Within r²SCAN, a substitutional F impurity at the O site (F_O) in GaSc3O [Pm-3m] (1 out of 7) is found to have an a of 4.347 angstrom, a mean dopant–neighbour distance over the 6 closest atoms of 2.228 angstrom and a change in cell volume per atom of 0.711 %. A neutral Rh vacancy defect (Vac_Rh) (4-fold site) in Rh2CaGe2 [P4/nmm] (calculated in a cell of 30 atoms) was studied in r²SCAN, where its average outward movement of the atoms coordinating the defect site equals -0.141 angstrom and its largest displacement magnitude among host-lattice atoms equals 0.165 angstrom. Within r²SCAN, the Al4GaP2As3 (100) surface [I-4m2] (d_slab = 5.9 Å) is found to have a surface formation energy of 1.0 J m-2. Within GGA-PBEsol, the Zn2BeTe3 (11-20) surface [P3m1] (d_slab = 4.2 Å) is found to have an electron affinity of 3.0 eV.